Simulation summary

formula; symmetry; method; calculated band gap E_g [eV]
cubic AgNi₃N; Pm3̄m, #221; rVV10; 0.00
trigonal HgCd₂Te₃; P3m1, #156; PBE0; 1.39